Simulation summary

r2SCAN+rVV10 run on bare Co(0001) surface, surface Co atom (bonded to 9 Co, and to P of the adsorbate; 0.1 Å above the adsorbate-free surface's top heavy atom) beside intact adsorbed PH3, at a coverage of 1.19/nm² (remark: at best metastable, as a reacted form is lower) finished: shortest Co-Co bond distance = 2.43 Å, longest Co–Co bond length = 2.55 Å, surface–adsorbate Co–P bond length = 2.17 Å